DFT results

Task: estimate the HSE03 result for the (001) surface of CaPdIn$_2$ (Cmcm) (15.5 Å slab).
Answer: density of states within about 0.2 eV of the Fermi level 0.492 states/eV per atom

Task: estimate the DFT-LDA result for the (100) surface of BaInAs (Pnma) (7.8 Å film) (remark: doubtful).
Answer: density of states within about 0.2 eV of the Fermi level 0.401 states/eV per atom

Task: estimate the v2-sregTM result for the (100) surface of AgCu$_2$Al$_4$ (I4mm) (6.9 Å slab) (remark: doubtful: the cell's symmetry or starting geometry may have kept it from a lower structure).
Answer: density of states within about 0.2 eV of the Fermi level 0.380 states/eV per atom

Q: What does r2SCAN meta-GGA give for the (010) surface of Sc6BiSe3 (P21/m) (3.8 Å film)?
A: The density of states within about 0.2 eV of the Fermi level is 1.202 states/eV per atom.

Q: What does DFT (PBEsol) give for the (100) surface of CaPdAgSi$_2$ (I$\bar{4}$m2) (6.3 Å slab) (remark: doubtful)?
A: The density of states within about 0.2 eV of the Fermi level is 0.678 states/eV per atom.

Task: estimate the HSE03 result for the (110) surface of Mn$_3$Pt$_2$Ni$_5$ (Pmmm) (8.4 Å slab).
Answer: density of states within about 0.2 eV of the Fermi level 0.300 states/eV per atom, spin polarisation near the Fermi level -43.74 % and largest spin moment on one atom 4.213 μB

Q: What does OFR2 give for the (010) surface of Rh2CuAl8 (C2/m) (20.4 Å film)?
A: The density of states within about 0.2 eV of the Fermi level is 0.343 states/eV per atom.

Task: estimate the DFT-LDA result for the (10-10) surface of CoCuSn2 (P-3m1) (13.8 Å film).
Answer: density of states within about 0.2 eV of the Fermi level 0.705 states/eV per atom